gallium(III) nitride, tungsten replacing gallium, charge +1, spin 1, about C3v symmetry, nucleus: Ga with 4 N at 1.93 to 1.99 Å, 3.16 Å from the atom with the most spin, mean of 3 alike by PBEsol on HSE06 geometries (remark: the isotropic part lacks core polarization) -> isotropic ⁶⁹Ga hyperfine coupling a 81.3 MHz, axial ⁶⁹Ga hyperfine coupling b (A∥ = a + 2b) 2.84 MHz